Calculated properties

Crystal, Case, Functional, Remark, Result
O vacancy in a-InGaZnO4 (quench rate 3 K/ps), "structure 2, 168 atoms per cell", HSE06 (relaxed in HSE06), a learned potential made the glass; not checked against measurements; corrected for the glass's own relaxation, "long-range migration enthalpy Em from the ground-state site, q = +2 1.68 eV"
"H_i defect in amorphous Ga-Zn oxide, cation ratio Ga:Zn = 2:1", "structure 7, 168 atoms per cell", DFT-r2SCAN, "a learned potential made the glass; the activation energy is too high, to judge by measurements", "long-range migration enthalpy Em from the ground-state site, q = +1 1.25 eV"
H interstitial in amorphous In-Ga-Zn-O (In:Ga:Zn = 1:3:6), "structure 7, 154 atoms per cell", DD-PBE0, "a learned potential made the glass; the activation energy is too high, to judge by measurements", "long-range migration enthalpy Em from the ground-state site, q = +1 1.23 eV"
oxygen vacancy in amorphous indium–gallium–zinc oxide (In:Ga:Zn atomic ratio 2:3:1), mean across samples, DD-PBE0, a learned potential made the glass; not checked against measurements, "long-range migration enthalpy Em from the ground-state site, q = +2 1.58 eV"
H interstitial in amorphous In-Ga-Zn-O (In:Ga:Zn = 2:1:3), "structure 7, 162 atoms per cell", DFT-r2SCAN, "a learned potential made the glass; the activation energy is too high, to judge by measurements", "long-range migration enthalpy Em from the ground-state site, q = +1 1.26 eV"
interstitial H in amorphous In-Ga-Zn oxide (In:Ga:Zn = 3:1:2), 168-atom sample no. 2, HSE06 (relaxed in HSE06), "a learned potential made the glass; the activation energy is too high, to judge by measurements; the highest saddle's energy is only estimated", "long-range migration enthalpy Em from the ground-state site, q = +1 1.50 eV"